Within r²SCAN, B2Rh5 [P-6m2, No. 187] (without spin polarization) is found to have an average volume per atom of 11.8 Å^3/atom.